DFT results

Q: What does HSE06 give for BaAgZn2 (No. 160) (remark: without LO-TO splitting)?
A: The highest phonon wavenumber at q = 0 (without LO–TO splitting) is 163 1/cm.

Task: estimate the HSE12s result for NaAuTe (No. 186).
Answer: calculated bandgap energy 0.00 eV

Experiment gives MgTe (hexagonal, P63mc) at ambient pressure a density of 3.86 g/cm³.
Q: What does r2SCAN give for MgTe (No. 160) (at 2 GPa)?
A: The unit-cell edge length a is 4.499 Å, the unit cell dimension c is 33.01 Å, the mass density is 3.923 g/cm3, the mean nearest-neighbor separation is 2.753 Å, the shortest Te nearest-neighbour distance is 2.751 Å and the longest Te bond length in the first coordination shell is 2.757 Å.

Task: estimate the optB88-vdW+U result for LiZnPO4 (No. 82).
Answer: hole effective mass (harmonic mean over directions) 2.878 m₀